Formula; Symmetry; Method; ΔE_mix vs. F4̄3m ZnTe and F4̄3m CdTe [meV atom⁻¹]
tetragonal ZnCdTe₂; P4̄m2; PET-MAD-S 1.6 (machine-learned potential); 10.14